Computed values

Crystal & Space group & Theory & Softest optical mode frequency at q = 0 (negative if unstable) [cm-1] \\
\hline
V9Nb4 & R-3m, rhombohedral & PBEsol & 77.18 \\
ordered Cd0.5Hg0.5S0.25Te0.75 & P3m1, trigonal & Stillinger-Weber (force field) & 30.49 \\